With TASK on r2SCAN geometries, we obtain for Si (Fd-3m) with V on 3.12% of the Si sites (1.5×10²¹ cm⁻³) (periodic array of neutral dopants, at the undoped r2SCAN lattice, no spin-orbit coupling) (remark: not checked against measurements; its carriers are neither clearly free nor bound) a conduction-band shift ΔE_c relative to the undoped crystal, aligned at the host cores of 0.112 eV, a CBM spectral weight of 51 %, a V character of the CBM of 20 % and a minority-minus-majority spin splitting of the conduction band minimum (CBM) of 0.019 eV. Calculations on heavily thallium-doped 4H-SiC (P6_3mc) with 1.56% silicon-site substitution (7.6×10²⁰ cm⁻³) (periodic neutral impurity centers of 3m symmetry, hexagonal site with a first shell of 4 C, pristine r2SCAN lattice vectors, non-SOC calculation) with r²SCAN (remark: not checked against measurements; another form is close in energy, and other methods may prefer it; its carriers are neither clearly free nor bound) yield a conduction-band shift ΔE_c relative to the undoped crystal, aligned at the host cores of 0.064 eV, a CBM spectral weight of 97 %, a Tl character of the CBM of 0.8 % and a minority-minus-majority spin splitting of the conduction band minimum (CBM) of 0.007 eV. With r2SCAN on r2SCAN+rVV10 geometries, we obtain for γ-InSe (R3m) doped with N on 3.12% of the Se sites (5.3×10²⁰ cm⁻³) (bulk layered host, neutral dopant superlattice, site next to 3 In on the +z side of its layer, pristine r2SCAN+rVV10 lattice constants, dopant site symmetry 3m, without spin-orbit coupling) (remark: not checked against measurements; another form is close in energy, and other methods may prefer it; its carriers are neither clearly free nor bound) a conduction-band shift ΔE_c relative to the undoped crystal, aligned at the host cores of -0.063 eV, a CBM spectral weight of 97 %, a N character of the CBM of 1.4 % and a minority-minus-majority spin splitting of the conduction band minimum (CBM) of 0.024 eV. Calculations on 2H-phase MoSe2 (P63/mmc) with 4.17% Mn-for-Mo substitution (dopant concentration 6.7×10²⁰ cm⁻³) (bulk layered host, neutral dopants in periodic supercell geometry, lattice held at undoped r2SCAN+rVV10 values, site sym. mm2, w/o SOC) with LAK on r2SCAN+rVV10 geometries (remark: not checked against measurements; another form is close in energy, and other methods may prefer it) yield a conduction-band shift ΔE_c relative to the undoped crystal, aligned at the host cores of 0.016 eV, a CBM spectral weight of 70 %, a Mn character of the CBM of 0.6 % and a minority-minus-majority spin splitting of the conduction band minimum (CBM) of -0.070 eV.